## Ba3VO5 in I4/mcm, neutral Ba interstitial, 36-atom cell
r²SCAN results
remark: doubtful
calculated width of the largest electronic gap close to EF: 1.945 eV

## TiRuSi in Pnma
r²SCAN results
unit-cell parameter a: 6.121 Å
unit-cell parameter b: 3.977 Å
lattice constant c: 7.109 Å
mass density: 6.794 g cm⁻³
nearest-neighbor distance averaged over all atoms: 2.484 Å
minimum nearest-neighbour distance: 2.377 Å

## RbHg2InTe4 (010) in I222, film thickness 8.8 Å
HISS+SOC results
calculated band-gap energy: 2.8 eV

## NaCl-type SnSe, P_Se center, 1 of 16 replaced
TM results
remark: doubtful: it includes the strain energy of another functional's geometry
substitution energy: 0.9 eV

## TaNb2C3 in C2/m, O_C center (site 1 of 2), 1 of 18 replaced
HSE results
remark: doubtful
substitution energy: -2.5 eV

## Sc5Co2Au in Fmmm, Co_Au^{0} center, relative to the pure elements, supercell of 32 atoms
LDA results
remark: doubtful: it includes the strain energy of another functional's geometry
defect formation enthalpy ΔHf: 1.7 eV

## ilmenite-type ZnSiO3, Na_Zn center, 1 of 8 replaced
HSE results
remark: doubtful: it includes the strain energy of another functional's geometry
substitution energy: 2.7 eV

## Y2Pt6P in R-3m
PET-OMAD-S (machine-learned potential) results
second-order elastic constant C44: 57.99 GPa
Voigt-Reuss-Hill Poisson ratio ν_VRH: 0.338
vL (polycrystal): 4.292 km s⁻¹
transverse elastic wave velocity in the polycrystal: 2.122 km s⁻¹
elastic Debye temperature θD: 275.4 K